{"compound": "In4P3Sb", "space_group": "I-42m", "method": "MACE-MPA-0 (machine-learned potential)", "V/N [Å^3/atom]": 28.7}
{"compound": "Hf2SnGeSi2N8", "space_group": "Pm", "method": "MACE-MPA-0 (machine-learned potential)", "V/N [Å^3/atom]": 13.7}
{"compound": "Ni2CuTe4", "space_group": "Fd-3m", "method": "PBEsol", "V/N [Å^3/atom]": 22.1}
{"compound": "In2AlP2As", "space_group": "Cm", "method": "revPBE", "V/N [Å^3/atom]": 25.8}